Simulation summary

With GGA-PBEsol, we obtain for AsBSi2 in I-42d a formation energy of -0.06 eV/atom.

Calculations on Cd3SnAt8 in Pm with rVV10 yield an atomic volume of 40.5 Å³ per atom.

With LDA, we obtain for BrCaI2Rb in P2_1/m a computed min. direct gap of 3.670 eV.

With r²SCAN, we obtain for neutral H_i in face-centered cubic rhodium metal (27-atom simulation cell) a largest displacement of a host atom of 0.038 Å.

With HSE06, we obtain for a (110) slab of Al2NiRh (roughly 12 angstroms thick) a density of electronic states g(E) within roughly 0.2 eV on either side of the Fermi level of 0.365 states/eV per atom.

Calculations on neutral V_Pd (site 1 of 4) in Fe2MgPd9 in P4/mmm (48-atom simulation cell) with OFR2 yield a density of electronic states g(E) within roughly 0.4 eV on either side of the Fermi level of 0.829 states/eV per atom, a spin polarisation in the vicinity of the Fermi level of -26.32 %, a total magnetic moment per cell of 33.76 μ_B and a maximum site-projected spin moment of 3.296 μ_B.

Calculations on the (0001) surface of TiW3 in R-3m (3.7-Å-thick slab) with HSE06 yield an E_vac − E_F of 3.68 eV.

With GGA-PBEsol, we obtain for a (001) slab of GeO2 (germania) (t ≈ 10 Å, outermost O atoms replaced with S) a mean distance to the closest neighbouring atom of 1.841 Å, a height difference Δz between the highest and lowest atoms of 10.63 Å and a first-neighbor distance from a substitutional site to the film's host atoms of 2.202 Å.

With GGA-PBEsol, we obtain for the (11-20) surface of MgBeZn2Te4 in P3m1 (10.6 Å film) a surface energy of 0.27 J/m^2.

Calculations on Ag_Au (site 2 of 3) in Au3Pd4Y in Pmma (sublattice concentration 1/12) with r²SCAN yield a density of electronic states g(E) within roughly 0.4 eV on either side of the Fermi level of 0.310 states/eV per atom.

With r2SCAN+rVV10, we obtain for In_V in Ba2S4V in I4/mmm (sublattice concentration 1/5) (remark: doubtful: it includes the strain energy of another functional's geometry) an energy of substitution of 1.67 eV.

With PBEsol+D3(BJ), we obtain for CsK3Na4Se2Te2 in I4mm a CBM effective mass of 0.23 m_e.

Calculations on WPO5 in C2/c with r²SCAN yield a lattice parameter a of 7.112 Å, a lattice parameter b of 7.858 Å and a lattice parameter c of 7.272 Å.

With SevenNet-0+D3(BJ) (machine-learned potential), we obtain for S_P (site 3 of 3) in AsIn7P6 in Imm2 (sublattice concentration 1/12) an energy of substitution of -0.86 eV.

Calculations on neutral V_C (site 3 of 3) in C3CsN3NiS3 in P2_1/c (44-atom simulation cell) with r2SCAN+rVV10 yield a total magnetic moment per cell of 8 μ_B and a maximum site-projected spin moment of 1.594 μ_B.

Calculations on the (110) surface of Al4Co5Ga in P4/mmm (8.0-Å-thick slab) with GGA-PBEsol yield an E_vac − E_F of 4.96 eV.